Simulation summary

BEEF-vdW run on SrAg2GaAl [Imm2] finished: E_f = -0.26 eV per atom
LMBJ run on OsGe [P213, No. 198] finished: calculated bandgap = 0.41 eV
GGA-PBEsol run on Pt2CuAl3 [P-3m1] finished: lowest zone-center optical phonon frequency (negative if imaginary) = 58.31 cm^-1
LDA run on RhCu [I41/amd, No. 141] finished: N(E) within ~0.2 eV of E_F = 1.353 states/eV per atom, mean magnitude of the group velocity on the Fermi surface = 2.234 10⁵ m/s
r²SCAN run on Ba3PbSbSe2Br [Immm, No. 71] finished: average distance between Pb and its 6 nearest neighbours = 3.332 Å
r2SCAN+D3(BJ)-ATM run on LiRhF6 [R-3, No. 148] finished: calculated bandgap = 0.00 eV
HSE run on CsRbGe2F6 [Pm], on the lattice of CsKGe2F6 finished: average nearest-neighbor distance ⟨d_NN⟩ = 2.067 Å, ⟨d_NN⟩ (Rb site, 9-fold coordination) = 3.092 Å
r2SCAN50+SOC run on SnPbBe2SeTe3 [Pm] finished: calculated E_g (direct) = 3.017 eV
r²SCAN run on AgHg2InSe4 [I-42m], -2% biaxial strain in the (001) plane finished: lattice strain perpendicular to the (001) planes = 3.037 %
r²SCAN run on Fe3Ga [Immm, No. 71] finished: net magnetization = 1.92 μB/atom
LDA run on Pt3Rh [Pm-3m] finished: N(E) within ~0.2 eV of E_F = 1.744 states/eV per atom, mean magnitude of the group velocity on the Fermi surface = 3.305 10⁵ m/s
HSEsol+SOC run on BaCaAs2 [P-6m2, No. 187], uniaxially strained by +1% along [1-100] finished: cell volume per atom = 30.7 Å³ per atom
GGA-PBEsol run on Co4GeSi [P4/mmm, No. 123] finished: E_f = -0.08 eV per atom
r²SCAN run on Mg4STe3 [Cm, No. 8], under biaxial strain of +2% in the (001) plane, other dimensions fixed finished: lowest zone-center optical phonon frequency (negative if imaginary) = 48.61 cm^-1, direction-averaged optical dielectric constant = 4.751, directionally averaged long-wavelength refractive index = 2.180
LDA run on InAl2As3 [Imm2, No. 44] finished: cell volume per atom = 24.1 Å³ per atom
vdW-DF2 run on IrPd [R-3m, No. 166] finished: calculated bandgap = 0.00 eV
mBEEF run on YHfZn4 [P4/mmm, No. 123] (remark: doubtful: it includes the strain energy of another functional's geometry) finished: E_f = -0.19 eV per atom
rev-vdW-DF2 run on Mg2Pd3As [R-3m, No. 166] finished: N(E) within ~0.2 eV of E_F = 0.524 states/eV per atom
r²SCAN run on VMnAl [I4mm, No. 107] (remark: without LO-TO splitting) finished: highest Γ-point phonon frequency = 422 cm^-1
r²SCAN run on In2Al2NP3 [Pmm2, No. 25] finished: cell volume per atom = 20.0 Å³ per atom
GGA-PBEsol run on nickel monoboride [P63/mmc, No. 194] finished: lowest zone-center optical phonon frequency (negative if imaginary) = 207.0 cm^-1
GGA-PBEsol run on GaAsS4 [I-4, No. 82], under an applied pressure of 3 GPa finished: static dielectric constant = 11.9
evGW0@r2SCAN run on manganese orthovanadate [P-1, No. 2], lattice parameters set to Zn3V2O8 values finished: calculated bandgap = 2.06 eV
HSE run on Zr3RuZn2 [P4/mmm] finished: E_f = -0.47 eV per atom